DFT results

crystal & symmetry & system & method & remark & result \\
\hline
chromium disilicide & P6$_{2}$22, hexagonal & decohesion between adjacent (0001) planes, C40 phase, cleavage at an interlayer spacing of 2.10 Å, mixed Cr/Si termination on both faces & r2SCAN & - & traction at a rigid opening displacement of 0.15 Å 22.8 GPa; traction at a rigid opening displacement of 0.3 Å 34.0 GPa; traction at a rigid opening displacement of 0.45 Å 37.4 GPa; traction at a rigid opening displacement of 0.6 Å 35.9 GPa; traction at a rigid opening displacement of 0.8 Å 29.3 GPa; traction at a rigid opening displacement of 1.05 Å 19.5 GPa \\
4H-SiC & P63mc & As on Si's site next to Mg on Si's site, 4H polytype, charge -1, C1 symmetry, local vibrational mode: the 5th highest of 5, mostly of atoms other than the defect's Mg, in a phonon gap & r2SCAN & its lab check passed, but had no case like this; the structure may be metastable in r2SCAN & harmonic isotopic frequency shift on replacing ²⁴Mg with ²⁶Mg at the defect's Mg site -2.2 cm⁻¹; harmonic wavenumber shift on replacing ¹²C with ¹³C at a neighboring site 2.09 Å from the defect Mg atom -18.4 cm⁻¹ \\
Ta$_{2}$O$_{5}$ glass & - & one triplet O2 molecule, deepest energy well in a single cell, centered 2.51 Å from the closest atom of the undisturbed matrix, with a closest O–O contact of 2.62 Å & PBE0-D3(BJ) on r²SCAN+rVV10 geometries & not checked against measurements; a learned potential made the glass; the search can miss sites where the gas takes an electron or reacts & insertion energy (from the gas phase, negative when bound) 0.20 eV \\
O vacancy in the near-interface region of SiO$_{2}$ on polar-face 4H-SiC & - & 5.2 Å into the amorphous SiO2 from interface 1, the Si face, (0001), of 4H-SiC against SiO2, total charge 0, reaction: Si-Si + NH3 → Si-NH2 + H-Si & RPBE + transition-state theory with a kT/h prefactor & one path at one site in one model; an end point may not be fully relaxed; more than one step, with one saddle converged; not checked against measurements & log10 of the ZPE-corrected reverse rate constant in s⁻¹ at 125 °C -14.4; log10 of the ZPE-corrected reverse rate constant in s⁻¹ at 400 °C -3.0 \\
amorphous In-Ga oxide (In:Ga = 2:1) & - & In atom (bonded to 6 O; 2.77 Å from the defect) at interstitial H (charge -1; as a hydroxyl; nearest metals In at 2.6 Å, In at 2.8 Å, In at 2.8 Å, In at 2.8 Å and Ga at 2.8 Å) & r2SCAN & not checked against measurements; a learned potential made the glass; metals trap two of the electrons, and in HSE06 such forms are almost never as stable as charge +1; includes a lasting rearrangement of the glass; without the cell's charged background, about 0.2 eV higher per unit of positive charge; with the core hole its sign may differ & initial-state ΔBE(In 1s) vs. the In mean in the defect-free film -0.37 eV; initial-state In 1s core-level binding energy shift relative to the same atom in the defect-free structure 0.17 eV \\
α-cristobalite SiO$_{2}$(101) surface with 4.9 single silanol groups per nm² & - & band of the Si-O stretch of OH bonded to Si (mixed with the motion of the slab's own bonds; one mode per cell) at the reacting site before the step O-HfCl3* + H2 → O-HfHCl2* + HCl (earlier: HfCl4 binds at O-H and loses Cl as HCl), cell area 1.6 nm² & PBEsol & such values missed their lab check in r2SCAN+rVV10 & harmonic vibrational wavenumber ν̃ 908 cm⁻¹ \\
tetragonal P4mm BaTiO$_{3}$(001) slab between two VN(001) contacts held at the same potential & - & 16 cation planes thick, ending in TiO2 below and BaO above, rock-salt VN strained to fit the film, abrupt single-domain model, polarized toward the top interface & RPBE on r²SCAN+rVV10 geometries & not checked against measurements; carriers spilled into the film in r2SCAN+rVV10, so barriers and fields reflect a pinned band edge, not the interface & out-of-plane electric field in the film (negative when opposite to the polarization) 0.3 MV/cm \\
amorphous Ga2O3 & - & O atom (bonded to 3 Ga; 3.43 Å from the defect) at an O vacancy with one H 2.6 Å away (charge -1; as H on metal; the missing O was bonded to 4 Ga; the metals nearest to the vacant site are Ga at 1.5 Å, Ga at 1.8 Å, Ga at 2.3 Å, Ga at 2.3 Å and Ga at 3.3 Å) & r2SCAN & such values missed their lab check; a learned potential made the glass; metals trap two of the electrons & ¹⁷O quadrupolar coupling constant C_Q 5.69 MHz; asymmetry η$_{Q}$ of the quadrupole coupling tensor 0.41 \\
the reaction Si3H8* → SiH3SiHSiH3* + H* on Si-terminated C54-TiSi2(111) precovered with 8.8 Br per nm² & - & 1.36 nm² cell & harmonic transition-state theory on RPBE//rev-vdW-DF2 & the surface itself rearranges; the layer rearranges into a lower form than its reference; it may split as it lands; the layer has a lower arrangement that the search missed; counts from the reactant's rearranged layer; the top may be too high, as its layer is in a higher form than the reactant's; the search may have missed a lower arrangement of the layer; may include a further rebuilding of the surface; the layer is metastable; the reactant is unbound in this method, so this means little & log10 k$_{f}$(200 °C) in s⁻¹ -24.6; log10 k$_{f}$(300 °C) in s⁻¹ -18.3; log10 k$_{f}$(400 °C) in s⁻¹ -13.9 \\
O interstitial near the Al$_{2}$O$_{3}$/GaN(0001) interface & - & 3.8 Å into the amorphous Al2O3 from interface 1, the Ga face, (0001), of GaN against Al2O3, bonded to 2 Al + 1 Ga at charge 0, bonded to 2 Al + 1 Ga at charge -2 & r2SCAN & one site in one model; a metastable level in HSE06; the defect moves or rebonds away from this site; the same calculation in HSE06 missed its lab check & thermodynamic charge transition level ε(0/-1) referenced to the GaN valence band maximum 0.53 eV \\
reaction Ni(CH2CHCH2)(Cp)* → Ni(CH2CCH2)(Cp)* + H* on Ni-terminated δ-Ni2Si(100) (axes b < a < c) precovered with 5.7 CH3 per nm² & - & surface cell area 1.05 nm² & optB88-vdW//rev-vdW-DF2 & the same calculation in rev-vdW-DF2 missed its lab check on clean surfaces' barriers; the layer rearranges into a higher form than its reference, and a lower one may exist; it binds differently on the clean surface & transition-state destabilization relative to the clean surface, both energies referenced to the gas (positive = less stable) 1.44 eV \\
adsorbate-free monoclinic WO$_{3}$(001) surface & - & ordered monolayer of the carboxylic acid C12H25NO2 (R-COOH → RCOO* + H*, R = 11-aminoundecyl, H* on a surface anion), coverage 3.69 molecules nm⁻², 2 per surface cell & r²SCAN+rVV10 on rev-vdW-DF2 geometries & this kind of calculation missed its lab check; such changes were mostly too negative; protons moved, so the layer isn't quite the equation's product & work function change upon coating (vacuum level shift, no band bending) -1.88 eV \\
a 6-atom Nb cluster on Ta(110) & - & lowest form found, unreacted with the surface & RPBE & the same calculation in r2SCAN+rVV10 missed its lab check & average adatom–adatom binding energy per atom of the cluster, isolated-adatom reference (positive = attractive) 0.63 eV; energy cost of splitting off one atom as an isolated adatom 0.80 eV; ΔE per atom relative to bulk metal 0.31 eV; cohesive energy per atom of the adsorbed cluster, including its bonding to the surface, vs. free atoms (positive = bound) 6.08 eV; energy cost of dividing into two surface-bound clusters with 4 and 2 atoms 0.82 eV; energy cost of dividing into two surface-bound clusters with 3 and 3 atoms 0.94 eV \\
aqueous cleavage of the Si-O bond of Si(OH)3-OGe(OH)3 (a cluster model of SiGe's oxide) by F⁻ with NH4⁺ & - & 3 additional explicit water molecules, 1 M preassociated etchant, associative pathway & ωB97M-V/C-PCM//B3LYP-D4 & this method missed its lab check; the change with temperature is unreliable & log10 of the Eyring rate constant per bond (s⁻¹) at 80 °C and 1 M preassociated etchant 4.3 \\
Si-doped wurtzite ZnO with Si on 2.08% of cation sites and charge-compensating vacancies on 2.08% of cation sites & - & fully relaxed, one Zn$_{46}$SiO$_{48}$ SQS, uniform switching through the layered hexagonal (P6_3/mmc) structure & PBEsol & not checked against measurements & energy barrier for polarization reversal 110.5 meV per formula unit; energy difference between the reversed and initial states at fixed dopant positions 0.0 meV per formula unit; ferroelectric polarization P$_{s}$ along c, half of the total reversal 2P_s 85.6 μC/cm2 \\
C-type yttrium oxide & - & Hf$_{Y}$-Ge$_{Y}$, charge -1, spin 1/2, on the Y site with 6 O at a mean 2.28 Å and the Y site with 6 O at a mean 2.28 Å, about C1 symmetry, nucleus: O with 1 Hf at 2.05 Å and 2 Y at 2.26 to 2.27 Å, 3.18 Å from the atom with the most spin & r²SCAN on HSE06 geometries & - & atomic spin population (Voronoi partitioning) 0.025 electrons \\